Simulation summary

Task: estimate the RPBE on rescaled r2SCAN geometries result for O bound to the Zr vacancy in ZrN (zirconium(III) nitride) [No. 225] (O with 3 Zr and 4 N neighbors, incl. Zr vacancy formation, μ_O from H2O with H2 as product, μ_Zr from pure Zr) (remark: not checked against measurements; a site further from the vacancy may bind it more).
Answer: heat of solution without zero-point correction 4.38 eV and energy of dissolution (r2SCAN ZPVE included) 4.19 eV

Task: estimate the RPBE//r2SCAN+rVV10 result for the etch step *Ga + *NH2 + HF(g) + NH3(g) → *Ga-F + NH3(g) + NH3(g) (HF turning NH2 into NH3, with NH3 as the proton's relay) on GaN(0001) with every outermost Ga singly capped (NH2:NH3 = 3:1) (periodic surface cell, 1.05 nm² in area) (remark: not checked against measurements; the polar slab has an unscreened field).
Answer: activation energy barrier, intermediate as reference 1.64 eV, E_TS − E_separated reactants 1.01 eV and activation energy of the reverse reaction, measured from an intermediate 0.77 eV

Q: What does HISS give for Au on In's site in bixbyite In2O3 [Ia-3] (on the In site with 6 O neighbours at a mean 2.18 Å, net spin 0 μB at charge +2 and 1 μB at charge +1) (remark: one charge is never the lowest (negative U); the carrier changes its orbital on the way; the host also self-traps holes; such barriers missed their lab check, and real ones can be far lower)?
A: The hole capture barrier E_b (classical, CCD, initial charge state q = +1) is 0.02 eV and the E_b (Marcus), hole capture, q = +1 is 0.02 eV.

Task: estimate the DD-r2SCAN result for a native Al interstitial in sapphire (aluminum(III) oxide) (spin state with total moment 1 μB for defect charge 0 and 0 μB for defect charge -1, metastable form of the defect at charge 0) (remark: such values missed their lab check).
Answer: FWHM at 0 K of the luminescence from hole capture by a centre of charge -1 0.67 eV

Task: estimate the RPBE on rescaled r2SCAN geometries result for a freestanding 1.01-nm-diameter nanowire oriented along the [100] direction of TiAl (titanium monoaluminide) [No. 123] (Miller indices referred to the four-atom cell, 20 atoms per repeat, Al10Ti10, at 300 K, current parallel to the wire axis) (remark: not checked against measurements).
Answer: ballistic conductance 3.28 G₀, specific ballistic conductance G_b/A 0.307 ×10¹⁵ S/m², ballistic conductance per unit area relative to bulk 0.362, bulk-normalized conductivity (CRTA, same τ as bulk) 0.139 and G↑/(G↑ + G↓) in the ballistic limit (↑ = majority spin) 62 %

Q: What does TASK give for H_i point defect near the interface of a-ZrO2 on a-Al2O3 (4.2 Å from interface 2 in a-ZrO2, bonded to 1 O for q = +1 and to 2 Zr for q = -2) (remark: one site in one model; the glass itself may hold the carrier; the same calculation in HSE06 missed its lab check)?
A: The thermodynamic transition level ε(-1/-2) relative to the valence band maximum of amorphous ZrO2 is 4.37 eV.

Task: estimate the DD-RSH-CAM result for vanadium on the Zr site in ZrSiO4 (zirconium(IV) silicate) [No. 141] (remark: this method missed its lab check).
Answer: maximum stable charge state 1 e

Q: What does ωB97M-V/SMD//B3LYP-D4 give for the aqueous cleavage of the Si-O bond of Si-OH at a corner of the cube Si8O12, whose other corners bear H (a cluster model of SiO2) by water (3 further explicit waters, in pure water, associative path) (remark: this method missed its lab check)?
A: The complexation free energy at 25 °C (reactant complex minus separated reactants) is 15.5 kJ/mol, the activation free energy from the separated reactants to the first transition state (Si–O bond formation) at 25 °C is 55.3 kJ/mol, the Gibbs free energy at 25 °C of adduct intermediate Int1 referenced to the infinitely separated reactants is 54.8 kJ/mol, the second-intermediate free energy referenced to the free reactants (adduct, 25 °C) is 97.5 kJ/mol, the G_rel of the 3rd intermediate (adduct, T = 25 °C, zero at isolated reactants) is 52.3 kJ/mol and the Gibbs free energy of the fourth transition state (Si-O bond cleavage) relative to the separated reactants at 25 °C is 56.3 kJ/mol.

Task: estimate the hybrid DFT (HSE06) result for interstitial Cl in diamond cubic elemental silicon (charge 0, spin 1/2, about C2 symmetry, nucleus: Si with 1 Cl at 2.17 Å and 3 Si at 2.31 to 2.37 Å, with the most spin, mean of 2 alike) (remark: the cell is far too small for this state; sensitive to the k-mesh; the isotropic part lacks core polarization).
Answer: ²⁹Si isotropic hf coupling (A_xx + A_yy + A_zz)/3 -69.9 MHz and ²⁹Si anisotropic HFCC A_aniso (A∥ = A_iso + 2A_aniso) -6.81 MHz

Q: What does DFT (r2SCAN) give for an In atom (bonded to 6 O; 3.87 Å from the defect) at an O vacancy (charge +2; the missing O was bonded to 3 In and 1 Ga; nearest metals Ga at 2.3 Å, In at 2.3 Å, In at 2.4 Å, In at 2.7 Å and Ga at 2.9 Å) in amorphous oxide of In and Ga in the atomic ratio 1:2 (remark: such values missed their lab check, which had only other elements; a learned potential made the glass)?
A: The C_Q(¹¹⁵In) is -212 MHz and the quadrupolar asymmetry parameter η_Q is 0.66.

Task: estimate the PBEsol on r2SCAN geometries result for Ge on the Nb site in NbAl3 (niobium trialuminide) [No. 139] (chemical-potential range limited by precipitation of the pure elements or by vacancies forming spontaneously, without other compounds as competing phases) (remark: not checked against measurements).
Answer: Ge impurity formation energy in the Nb-rich limit, referenced to bulk Ge 3.72 eV and Ge impurity formation energy in the Al-rich limit, referenced to bulk Ge 2.02 eV

Task: estimate the ωB97M-V/SMD//B3LYP-D4 result for Si cluster model Si(SiH3)3-H undergoing Si-H oxidation by H2O2 in water (3 additional explicit waters, etchant concentration 1 mol L⁻¹, via a stepwise oxidation mechanism, not the lowest route located) (remark: this method missed its lab check).
Answer: maximum Gibbs energy rise from the reactants or any minimum to a later transition state at 25 °C 152.0 kJ/mol

Task: estimate the G0W0@ωB97X-D3(BJ)//ωB97X-D3(BJ) result for gaseous WCl5(NHMe2) (name: pentachloro(dimethylamine)tungsten) (remark: not checked against measurements).
Answer: E_B of occupied level 19 (numbered from the HOMO, degenerate levels grouped) 16.5 eV, E_B of occupied level 20 (numbered from the HOMO, degenerate levels grouped) 17.2 eV, E_B of occupied level 21 (numbered from the HOMO, degenerate levels grouped) 18.3 eV, E_B of occupied level 22 (numbered from the HOMO, degenerate levels grouped) 22.4 eV, E_B of occupied level 23 (numbered from the HOMO, degenerate levels grouped) 24.0 eV and E_B of occupied level 24 (numbered from the HOMO, degenerate levels grouped) 24.3 eV

Task: estimate the DFT (r2SCAN) result for WC (tungsten monocarbide) [No. 187] (WC-type phase, stretched in the [10-11] direction under uniaxial stress conditions).
Answer: d_min(W–C) at peak stress (neighbor pairs of the unstrained lattice) 2.17 Å and largest separation of initially neighbouring tungsten and carbon atoms at the highest stress reached 2.55 Å

Q: What does DFT (r2SCAN) give for the Ga–O complex (Ga_As–O_As) in cubic gallium monoarsenide (charge +1, C1 symmetry, atom: the defect's O, with 3 Ga as neighbours) (remark: the ground state's spin is unsure; a nearby empty level may soften the modes too much; the cell may be too small)?
A: The ω_E (stiffest axis, all other atoms clamped) is 427 cm-1, the middle principal Einstein frequency of the atom with the rest of the lattice held fixed is 393 cm-1 and the lowest vibrational wavenumber from the single-atom partial Hessian (all other atoms frozen) is 247 cm-1.

Task: estimate the transition-state theory with Eckart tunneling on ωB97M-V//ωB97X-D3(BJ) result for the protolytic elimination of HCl from WO2ClF + HF to form WO2F2 in the gas phase (remark: this method missed its lab check on rates).
Answer: log10 of the high-pressure-limit rate constant (cm³ molecule⁻¹ s⁻¹) at 100 °C -18.0, log10 of the high-pressure-limit rate constant (cm³ molecule⁻¹ s⁻¹) at 200 °C -17.1, log10 of the high-pressure-limit rate constant (cm³ molecule⁻¹ s⁻¹) at 300 °C -16.5 and log10 of the high-pressure-limit rate constant (cm³ molecule⁻¹ s⁻¹) at 400 °C -16.0